Simulation summary

Formula  Symmetry  Theory  Result
LiCu<sub>3</sub>MnTe<sub>4</sub>  P-43m  r2SCAN meta-GGA  nearest neighbours (Mn–Te) 2.61 Å; nearest neighbours (Cu–Te) 2.62 Å; nearest neighbours (Li–Te) 2.65 Å
Y<sub>6</sub>GaTe<sub>3</sub>S<sub>2</sub>  C2/m  r²SCAN+rVV10  nearest neighbours (Y–Ga) 2.81 Å; nearest neighbours (Y–S) 2.81 Å; nearest neighbours (Y–Te) 3.10 Å
Ca<sub>2</sub>Ni<sub>7</sub>ZnAs<sub>3</sub>  I-4m2  r2SCAN meta-GGA  nearest neighbours (Ni–As) 2.26 Å; nearest neighbours (Ni–Ni) 2.45 Å; nearest neighbours (Ni–Zn) 2.45 Å; nearest neighbours (Ca–As) 3.00 Å
CuPSe<sub>3</sub>  P4<sub>2</sub>/mnm  r2SCAN meta-GGA  nearest neighbours (P–Se) 2.20 Å; nearest neighbours (Cu–Se) 2.40 Å
BiSn<sub>3</sub>Se<sub>6</sub>  P2<sub>1</sub>/m  r²SCAN+rVV10  nearest neighbours (Sn–Se) 2.69 Å; nearest neighbours (Bi–Se) 2.81 Å
Ca<sub>4</sub>BiNSe  Cmcm  r²SCAN+rVV10  nearest neighbours (Ca–N) 2.36 Å; nearest neighbours (Ca–Bi) 3.11 Å; nearest neighbours (Ca–Se) 3.15 Å
VPd<sub>6</sub>Cu  P4/mmm  r2SCAN meta-GGA  nearest neighbours (Pd–Pd) 2.71 Å; nearest neighbours (V–Pd) 2.71 Å; nearest neighbours (Pd–Cu) 2.72 Å
Pr<sub>2</sub>Nb<sub>2</sub>O<sub>7</sub>Cl<sub>2</sub>  C2/m  r2SCAN meta-GGA  nearest neighbours (Nb–O) 1.91 Å; nearest neighbours (Pr–O) 2.45 Å; nearest neighbours (Pr–Cl) 2.90 Å